First-principles data

TaGe2 (Fddd), element: Ta by r2SCAN+rVV10 → main component V$_{zz}$ of the tantalum EFG tensor -26.29 10²¹ V/m², asymmetry parameter of the electric field gradient at the tantalum site 0.23, C$_Q$(¹⁸¹Ta) 2014.8 MHz, highest ¹⁸¹Ta NQR frequency 429.42 MHz
TaPt$_2$Cu intermetallic (Pmmn, no. 59), element: Ta by GGA-PBE → main component V$_{zz}$ of the tantalum EFG tensor 5.41 10²¹ V/m², asymmetry parameter of the electric field gradient at the tantalum site 0.09, C$_Q$(¹⁸¹Ta) 414.95 MHz, highest ¹⁸¹Ta NQR frequency 88.84 MHz
TaTe$_4$ (tantalum tetratelluride) (P4/ncc, no. 130) by r2SCAN+rVV10 → main component V$_{zz}$ of the tantalum EFG tensor -19.74 10²¹ V/m², asymmetry parameter of the electric field gradient at the tantalum site 0.00, highest ¹⁸¹Ta NQR frequency 324.3 MHz, C$_Q$(¹⁸¹Ta) 1513.2 MHz
TaPt$_2$ intermetallic (Immm, no. 71), element: Ta by r2SCAN+rVV10 → main component V$_{zz}$ of the tantalum EFG tensor 4.62 10²¹ V/m², asymmetry parameter of the electric field gradient at the tantalum site 0.78, C$_Q$(¹⁸¹Ta) 353.97 MHz, highest ¹⁸¹Ta NQR frequency 70.94 MHz
TaSi$_2$ (tantalum disilicide) (I4/mmm, no. 139), element: Ta by GGA-PBE → main component V$_{zz}$ of the tantalum EFG tensor -2.49 10²¹ V/m², asymmetry parameter of the electric field gradient at the tantalum site 0.00, C$_Q$(¹⁸¹Ta) 191.10 MHz, highest ¹⁸¹Ta NQR frequency 40.90 MHz
TaCoSi (Pnma) by r2SCAN+rVV10 → main component V$_{zz}$ of the tantalum EFG tensor -13.39 10²¹ V/m², asymmetry parameter of the electric field gradient at the tantalum site 0.51, highest ¹⁸¹Ta NQR frequency 213.96 MHz, C$_Q$(¹⁸¹Ta) 1025.99 MHz
A15 Ta$_3$Ge, element: Ta by r2SCAN+rVV10 → main component V$_{zz}$ of the tantalum EFG tensor 5.29 10²¹ V/m², asymmetry parameter of the electric field gradient at the tantalum site 0.00, C$_Q$(¹⁸¹Ta) 405.86 MHz, highest ¹⁸¹Ta NQR frequency 86.97 MHz